Simulation summary

With r2SCAN, we obtain for orthorhombic TiInSn (space group Cmcm) a formation enthalpy of -0.18 eV/atom.